[r²SCAN+rVV10] RhO2 [Pnma]: D_calc = 6.84 g/cm³, cohesive energy = 4.75 eV/atom, total DOS at the Fermi energy = 0.157 per eV per atom; vs experimental value: RhO2 (P42/mnm): density 7.2 g/cm³
[r²SCAN+rVV10] CsNb₃O₆ [R3̄]: D_calc = 4.98 g/cm³, E_compound − E_competing phases = 75 meV atom⁻¹, cohesive energy = 6.45 eV/atom
[r²SCAN] ZrNbC₂ [P6₃/mmc]: D_calc = 7.16 g/cm³, E_compound − E_competing phases = 65 meV atom⁻¹, cohesive energy = 7.62 eV/atom, total DOS at the Fermi energy = 0.60 per eV per atom
[r²SCAN+rVV10] In3Te2 [R-3m]: D_calc = 6.61 g/cm³, E_compound − E_competing phases = 15 meV atom⁻¹, cohesive energy = 2.93 eV/atom, total DOS at the Fermi energy = 0.33 per eV per atom